Simulation summary

DFT-HSE06 run on rutile TiO2 (P42/mnm), Pd on Ti's site, charge -1, spin 1/2, about D2h symmetry, nucleus: Ti with 6 O at 1.87 to 2.00 Å, 3.58 Å from the atom with the most spin, mean of 4 alike (remark: hardly checked against measurements for such a metal) finished: isotropic ⁴⁷Ti hyperfine coupling a = 1.58 MHz, axial ⁴⁷Ti hyperfine coupling b (A∥ = a + 2b) = 0.58 MHz